DFT results

| Formula | Symmetry | System | Functional | Remark | Result | expt. |
|---|---|---|---|---|---|---|
| Pd3Pt6ScY2 | C2/m | +0.75% (010) biaxial strain | DFT (LDA) | - | D(E) averaged from about 0.4 eV below to about 0.4 eV above EF 0.702 states/eV per atom | - |
| In3S2Sb | Fmmm | - | DFT (PBEsol) | - | D(E) averaged from about 0.4 eV below to about 0.4 eV above EF 0.312 states/eV per atom; frequency of the highest optical mode at Γ in the computed cell 246.4 1/cm | - |
| Y2HfN2 | C2/m | - | r2SCAN+D3(BJ) | - | D(E) averaged from about 0.4 eV below to about 0.4 eV above EF 0.560 states/eV per atom; frequency of the highest optical mode at Γ in the computed cell 497.9 1/cm | - |
| La4O4Pb3Sn | I4mm | - | DFT (PBEsol) | doubtful | D(E) averaged from about 0.4 eV below to about 0.4 eV above EF 0.300 states/eV per atom | - |
| Au | I4/mmm | - | optB88-vdW | - | D(E) averaged from about 0.4 eV below to about 0.4 eV above EF 0.286 states/eV per atom; Drude ħω_p (rms average over x, y and z) 8.890 eV; product of resistivity and electron mean free path, averaged over directions 8.623 10⁻¹⁶ Ω m² | Au (Fm-3m): plasma energy 8.9 eV (Drude fit with constant interband permittivity) |
| Hg2PbS6Sn3 | P-31m | - | DFT (r2SCAN) | - | D(E) averaged from about 0.4 eV below to about 0.4 eV above EF 0.263 states/eV per atom; frequency of the highest optical mode at Γ in the computed cell 292.1 1/cm | - |
| InAl2N2P | Cm | - | MS1 | - | D(E) averaged from about 0.4 eV below to about 0.4 eV above EF 0.057 states/eV per atom | - |
| SnTaGe2 | P3m1 | - | AM05 | - | D(E) averaged from about 0.4 eV below to about 0.4 eV above EF 0.525 states/eV per atom | - |